Calculations on orthorhombic Sc₅GaN₆ [Pmmm, No. 47] with DFT (PBEsol) yield a Hill-averaged shear modulus GH of 146.7 GPa, a modulus of elasticity (Hill average) of 357.7 GPa, an isotropic Poisson ratio (VRH) of 0.220, a polycrystalline longitudinal sound velocity of 9.233 km s⁻¹ and an aggregate shear-wave velocity VS of 5.533 km s⁻¹.
With r2SCAN-L, we obtain for D022 VAl₃ [I4/mmm, No. 139] ((110) biaxial strain, ε = +1%) a cell volume per atom of 14.6 Å^3/atom.